Computed values

Ti2GeO5 in #74 | r2SCAN+U | ΔE_f -2.75 eV per atom
NiSb2 in Pa-3, no spin | r2SCAN+rVV10 | ΔE_f -0.17 eV per atom; vs observed: NiSb2 (ε, Pnnm): formation enthalpy -74.1 kJ/mol